CoFe (Pm-3m), (110) surface, 7.9 Å film by PBEsol -> work function 4.98 eV
B2 LuAu (Pm-3m), (110) surface, 14.8 Å film by PBEsol -> work function 3.62 eV
tungsten phosphide (WP), (100)-oriented slab, about 9 Å thick, with Sb for the outermost P by r2SCAN -> work function 4.84 eV
nickel tin arsenide (NiSnAs2) (R3m), (11-20) slab, 6.0 Å film by PBE -> work function 4.42 eV
platinum cadmium antimonide (PtCdSb3) (I4mm), 2D form, 3 layers by LDA (remark: doubtful) -> work function 4.53 eV
hafnium titanium silicide (HfTiSi2) (Pmc21), (0 1 0) slab, 10.2 Å film by RPBE -> work function 3.54 eV
platinum nickel silicide (PtNiSi2) (Pmn21), (1 0 0) slab, 3.5 Å film by LDA -> work function 5.13 eV
TiNiSi2, (100) film, about 8 Å thick (on the ordered crystal's own axes) by PBEsol -> work function 4.35 eV
MnP-type NiGe (0 0 1), 8.6 Å film by PBEsol -> work function 4.56 eV
CuO (P42/mmc), (101) surface, 7.6 Å film by PBEsol -> work function 5.43 eV; vs expt.: CuO (C2/c): work function = 5.34 eV (photoelectric threshold of semiconductor, surface possibly not fully clean)
intermetallic ReFe3 (0001) (P63/mmc), 10.0 Å film by r2SCAN (remark: doubtful) -> work function 5.20 eV
iridium cobalt nickel silicide (IrCoNiSi6) (I4mm), (1 0 0) slab, 5.8 Å film by r2SCAN -> work function 4.99 eV
iridium platinum germanide (IrPtGe2) (Pmc21), (0 1 0) slab, 18.8 Å film by PBE -> work function 4.73 eV
ruthenium cobalt nickel germanide (RuCoNiGe6) (Imm2), (1 1 0) slab, 9.8 Å film by PBEsol -> work function 4.75 eV
WReS4, sheet by SCAN -> work function 4.46 eV
hafnium molybdenum arsenide (HfMoAs4) (Cm), (0 1 0) slab, 6.7 Å film by r2SCAN -> work function 4.54 eV